{"compound": "Si₂N₂O glass", "system": "reaction Si-O + HBr → Si-Br + H-O of one molecule with one Si-O bond, one 1.62 Å bond screened for a low transition-state energy, first shell of attacked Si: 2 O and 2 N, of leaving O: 2 Si at 120° from the bond, molecule at the site but not yet reacted", "method": "r2SCAN+rVV10", "remark": "a learned potential made the glass", "Bader effective charge of the Si being attacked [e]": 3.16, "Bader charge on the leaving O atom [e]": -1.63, "QTAIM charge of the molecule's Br atom [e]": -0.15, "QTAIM charge of the transferred H atom [e]": 0.13}
{"compound": "Y₂Si₂O₇ glass", "system": "reaction Si-O + H2O → Si-OH + H-O of one molecule with one Si-O bond, at one 1.57 Å bond picked for a low transition state, with the attacked Si bonded to 4 O, and the leaving O to 1 Si and 1 Y at an angle of 139° to the bond, at the transition state", "method": "r2SCAN+rVV10", "remark": "a learned potential made the glass; other bonds change too; the highest of 2 saddles; the attacked bond doesn't fully break; a higher saddle may lie on the way", "Bader effective charge of the Si being attacked [e]": 3.22, "Bader charge on the leaving O atom [e]": -1.50, "QTAIM charge of the molecule's O atom [e]": -1.38, "QTAIM charge of the transferred H atom [e]": 0.68}
{"compound": "Si₃₀C₁₀O₅₅H₃₀ model of organosilicate glass (SiCOH) with a methyl-to-silicon ratio of 1:3", "system": "reaction Si-CH3 + HCl → Si-Cl + CH4 of one molecule with one Si-CH3 bond, product geometry, one site chosen for a low TS energy (before reaction: bond length 1.84 Å, Si under attack bound to 3 O and 1 C, departing C bound to 3 H and 1 Si at 110°, 111° and 112° from the bond)", "method": "r2SCAN+rVV10", "remark": "the glass is a bond-switching model", "Bader effective charge of the Si being attacked [e]": 3.20, "QTAIM charge of the molecule's Cl atom [e]": -0.76}
{"compound": "porous organosilicate glass (SiCOH) with two methyl groups to three Si (modelled as Si27C18O45H54)", "system": "reaction Si-O + H2O → Si-OH + H-O of one molecule with one Si-O bond, at one 1.61 Å bond picked for a low transition state, with the attacked Si bonded to 4 O, and the leaving O to 2 Si at an angle of 133° to the bond, with the molecule beside it, before it reacts", "method": "r2SCAN+rVV10", "remark": "the glass is a bond-switching model", "Bader effective charge of the Si being attacked [e]": 3.26, "Bader charge on the leaving O atom [e]": -1.63, "QTAIM charge of the molecule's O atom [e]": -1.23, "QTAIM charge of the transferred H atom [e]": 0.63}
{"compound": "ZrSiO₄ glass", "system": "reaction Si-O + H2O → Si-OH + H-O of one molecule with one Si-O bond, at the top of the reaction barrier for one typical bond of 1.58 Å, first shell of 4 O around the attacked Si and 1 Si + 1 Zr around the departing O, whose bond angle is 140°", "method": "r2SCAN+rVV10", "remark": "a learned potential made the glass; other bonds change too; the attacked bond doesn't fully break", "Bader effective charge of the Si being attacked [e]": 3.24, "Bader charge on the leaving O atom [e]": -1.42, "QTAIM charge of the molecule's O atom [e]": -1.41, "QTAIM charge of the transferred H atom [e]": 0.63}
{"compound": "Si₄₆N₃₂C₂₆H₂₈ model of a-SiCN:H at 21 at% H", "system": "reaction Si-H + NH3 → Si-NH2 + H2 of one molecule with one Si-H bond, at one 1.49 Å bond picked for a low transition state, with the attacked Si bonded to 1 H and 3 C, and the leaving H to 1 Si, with the molecule beside it, before it reacts", "method": "r2SCAN+rVV10", "remark": "the glass is a bond-switching model", "Bader effective charge of the Si being attacked [e]": 2.73, "Bader charge on the leaving H atom [e]": -0.67, "QTAIM charge of the molecule's N atom [e]": -1.20, "QTAIM charge of the transferred H atom [e]": 0.41}
{"compound": "Si₃N₄ glass", "system": "reaction Si-N + NH3 → Si-NH2 + H-N of one molecule with one Si-N bond, single representative site, r(Si–N) = 1.84 Å, 4 N on the target Si, 3 Si on the leaving N, angles to the bond 102°/118°, before the molecule is introduced", "method": "r2SCAN+rVV10", "remark": "a learned potential made the glass", "Bader effective charge of the Si being attacked [e]": 3.07, "Bader charge on the leaving N atom [e]": -2.24}
{"compound": "Al₂SiO₅ glass", "system": "reaction Si-O + NH3 → Si-NH2 + H-O of one molecule with one Si-O bond, at one 1.66 Å bond picked as typical, with the attacked Si bonded to 4 O, and the leaving O to 1 Si and 2 Al at angles of 106° and 116° to the bond, before the molecule comes", "method": "r2SCAN+rVV10", "remark": "a learned potential made the glass", "Bader effective charge of the Si being attacked [e]": 3.22, "Bader charge on the leaving O atom [e]": -1.66}